Computed values

tetragonal Th2Ag in #140, at the lattice parameters of Th2In | SevenNet-l3i5 (machine-learned potential) | lowest zone-center optical phonon frequency (negative if imaginary) 30.02 cm⁻¹